[r2SCAN+rVV10] monoclinic Cs₆SI₂Cl₂ in C2/m, no. 12: mean net atomic charge of Cs from Bader analysis = 0.81 e, mean net atomic charge of S from Bader analysis = -1.49 e, mean net atomic charge of I from Bader analysis = -0.83 e, mean net atomic charge of Cl from Bader analysis = -0.86 e
[r2SCAN+rVV10] orthorhombic SrSc₄Te₆ in Cmcm, no. 63: mean net atomic charge of Sr from Bader analysis = 1.47 e, mean net atomic charge of Sc from Bader analysis = 1.61 e, mean net atomic charge of Te from Bader analysis = -1.32 e
[r²SCAN] orthorhombic Au₄Ga in Cmmm, no. 65: mean net atomic charge of Au from Bader analysis = -0.21 e, mean net atomic charge of Ga from Bader analysis = 0.85 e
[r²SCAN] MgIn3Ga2 in C2/m: mean net atomic charge of Mg from Bader analysis = 1.51 e, mean net atomic charge of In from Bader analysis = -0.11 e, mean net atomic charge of Ga from Bader analysis = -0.59 e
[r²SCAN] trigonal Cs₃AgTe₂O₈ in P3̄m1, no. 164: mean net atomic charge of Cs from Bader analysis = 0.88 e, mean net atomic charge of Ag from Bader analysis = 0.82 e, mean net atomic charge of Te from Bader analysis = 3.06 e, mean net atomic charge of O from Bader analysis = -1.20 e
[r²SCAN] rhombohedral CsTl₂AlF₆ in R3̄m, no. 166: mean net atomic charge of Cs from Bader analysis = 0.93 e, mean net atomic charge of Tl from Bader analysis = 0.86 e, mean net atomic charge of Al from Bader analysis = 2.63 e, mean net atomic charge of F from Bader analysis = -0.88 e
[r²SCAN] tetragonal Pd₉AgSb₂ in P4/mmm, no. 123: mean net atomic charge of Pd from Bader analysis = -0.17 e, mean net atomic charge of Ag from Bader analysis = 0.12 e, mean net atomic charge of Sb from Bader analysis = 0.70 e
[r²SCAN] NbNiB2 in Pnma: mean net atomic charge of Nb from Bader analysis = 1.52 e, mean net atomic charge of Ni from Bader analysis = -0.17 e, mean net atomic charge of B from Bader analysis = -0.68 e
[r2SCAN+U+rVV10] CsKMn2Cl6 in C2/c: mean net atomic charge of Cs from Bader analysis = 0.88 e, mean net atomic charge of K from Bader analysis = 0.86 e, mean net atomic charge of Mn from Bader analysis = 1.42 e, mean net atomic charge of Cl from Bader analysis = -0.76 e
[r²SCAN] Li3Rh2Zn in Fddd: mean net atomic charge of Li from Bader analysis = 0.84 e, mean net atomic charge of Rh from Bader analysis = -1.20 e, mean net atomic charge of Zn from Bader analysis = -0.13 e
[r²SCAN] hexagonal ScTiAl in P6₃/mmc, no. 194: mean net atomic charge of Sc from Bader analysis = 1.25 e, mean net atomic charge of Ti from Bader analysis = 0.44 e, mean net atomic charge of Al from Bader analysis = -1.70 e
[r²SCAN] tetragonal OsGa₃ in P4₂/mnm, no. 136: mean net atomic charge of Os from Bader analysis = -1.18 e, mean net atomic charge of Ga from Bader analysis = 0.39 e
[r2SCAN+rVV10] triclinic AuPI₃ in P1̄, no. 2: mean net atomic charge of Au from Bader analysis = 0.01 e, mean net atomic charge of P from Bader analysis = 0.21 e, mean net atomic charge of I from Bader analysis = -0.07 e
[r²SCAN] rhombohedral Co₂AuSi₄ in R3̄m, no. 166: mean net atomic charge of Co from Bader analysis = -0.98 e, mean net atomic charge of Au from Bader analysis = -0.53 e, mean net atomic charge of Si from Bader analysis = 0.62 e
[r2SCAN+U] Sr6YFe(BO3)6 in R-3: mean net atomic charge of Sr from Bader analysis = 1.66 e, mean net atomic charge of Y from Bader analysis = 2.29 e, mean net atomic charge of Fe from Bader analysis = 1.98 e, mean net atomic charge of B from Bader analysis = 2.39 e, mean net atomic charge of O from Bader analysis = -1.59 e
[r2SCAN+rVV10] rhombohedral RbBe₂ScCl₈ in R3̄, no. 148: mean net atomic charge of Rb from Bader analysis = 0.89 e, mean net atomic charge of Be from Bader analysis = 1.72 e, mean net atomic charge of Sc from Bader analysis = 2.04 e, mean net atomic charge of Cl from Bader analysis = -0.80 e
[r²SCAN] NH4ZrSnF7 in Pmna: mean net atomic charge of N from Bader analysis = -1.16 e, mean net atomic charge of H from Bader analysis = 0.51 e, mean net atomic charge of Zr from Bader analysis = 2.90 e, mean net atomic charge of Sn from Bader analysis = 1.62 e, mean net atomic charge of F from Bader analysis = -0.77 e
[r2SCAN+rVV10] orthorhombic Ga₄SnTe₇ in Pmn2₁, no. 31: mean net atomic charge of Ga from Bader analysis = 0.67 e, mean net atomic charge of Sn from Bader analysis = 0.68 e, mean net atomic charge of Te from Bader analysis = -0.48 e
[r²SCAN] La2YRhPd2Sn3 in Amm2: mean net atomic charge of La from Bader analysis = 1.44 e, mean net atomic charge of Y from Bader analysis = 1.70 e, mean net atomic charge of Rh from Bader analysis = -1.11 e, mean net atomic charge of Pd from Bader analysis = -1.29 e, mean net atomic charge of Sn from Bader analysis = -0.30 e
[r²SCAN] tetragonal Sc₃VO in P4/mmm, no. 123: mean net atomic charge of Sc from Bader analysis = 1.19 e, mean net atomic charge of V from Bader analysis = -2.01 e, mean net atomic charge of O from Bader analysis = -1.57 e
[r²SCAN] monoclinic Ti₅Zn₂ in C2/m, no. 12: mean net atomic charge of Ti from Bader analysis = 0.57 e, mean net atomic charge of Zn from Bader analysis = -1.28 e
[r²SCAN] tetragonal NaAcOCl₂ in P4/nmm, no. 129: mean net atomic charge of Na from Bader analysis = 0.89 e, mean net atomic charge of Ac from Bader analysis = 2.26 e, mean net atomic charge of O from Bader analysis = -1.43 e, mean net atomic charge of Cl from Bader analysis = -0.85 e
[r²SCAN] tetragonal TiRh₂Au in P4/mmm, no. 123: mean net atomic charge of Ti from Bader analysis = 1.59 e, mean net atomic charge of Rh from Bader analysis = -0.44 e, mean net atomic charge of Au from Bader analysis = -0.71 e
[r2SCAN+rVV10] orthorhombic CsMnZrS₃ in Cmcm, no. 63: mean net atomic charge of Cs from Bader analysis = 0.81 e, mean net atomic charge of Mn from Bader analysis = 1.02 e, mean net atomic charge of Zr from Bader analysis = 1.99 e, mean net atomic charge of S from Bader analysis = -1.27 e
[r²SCAN] hexagonal Sc₂ZrGa₆ in P6/mmm, no. 191: mean net atomic charge of Sc from Bader analysis = 1.42 e, mean net atomic charge of Zr from Bader analysis = 1.30 e, mean net atomic charge of Ga from Bader analysis = -0.69 e
[r2SCAN+U] monoclinic La₂Ni₂O₅ in C2/c, no. 15: mean net atomic charge of La from Bader analysis = 2.11 e, mean net atomic charge of Ni from Bader analysis = 1.11 e, mean net atomic charge of O from Bader analysis = -1.29 e
[r2SCAN+U] monoclinic CoP₄O₁₂ in C2/c, no. 15: mean net atomic charge of Co from Bader analysis = 1.91 e, mean net atomic charge of P from Bader analysis = 3.87 e, mean net atomic charge of O from Bader analysis = -1.45 e
[r2SCAN+rVV10] rhombohedral Sb₂TeSe₂ in R3̄m, no. 166: mean net atomic charge of Sb from Bader analysis = 0.85 e, mean net atomic charge of Te from Bader analysis = -0.52 e, mean net atomic charge of Se from Bader analysis = -0.59 e
[r²SCAN] Ca5ZnPb3 in P63/mcm: mean net atomic charge of Ca from Bader analysis = 1.33 e, mean net atomic charge of Zn from Bader analysis = -0.85 e, mean net atomic charge of Pb from Bader analysis = -1.93 e
[r²SCAN] tetragonal Sc₂Co₅InB₂ in P4/mbm, no. 127: mean net atomic charge of Sc from Bader analysis = 1.55 e, mean net atomic charge of Co from Bader analysis = -0.41 e, mean net atomic charge of In from Bader analysis = 0.06 e, mean net atomic charge of B from Bader analysis = -0.55 e
[r2SCAN+U] trigonal Ba₃BiFe₂O₈ in P3̄m1, no. 164: mean net atomic charge of Ba from Bader analysis = 1.59 e, mean net atomic charge of Bi from Bader analysis = 2.15 e, mean net atomic charge of Fe from Bader analysis = 1.74 e, mean net atomic charge of O from Bader analysis = -1.30 e
[r²SCAN] trigonal Ti₈C₃As₂N₃ in P3̄m1, no. 164: mean net atomic charge of Ti from Bader analysis = 1.69 e, mean net atomic charge of C from Bader analysis = -1.88 e, mean net atomic charge of As from Bader analysis = -1.17 e, mean net atomic charge of N from Bader analysis = -1.85 e